Simulation summary

Formula; Space group; Case; Theory; Strain normal to the (001) plane [%]
InBN2; P-4m2; -2% biaxial strain in the (001) plane; DFT (PBEsol); 1.416
tetragonal NiSi₃P₄; I-42m; +2% isotropic strain within the (001) plane; DFT (PBEsol); -1.933
tetragonal Sc₂InN₃; I4/mmm; +1.5% isotropic strain within the (001) plane; DFT (PBEsol); -1.054
TiSi2C3; I-4m2; +0.5% biaxial strain in the (001) plane; DFT (PBEsol); -0.430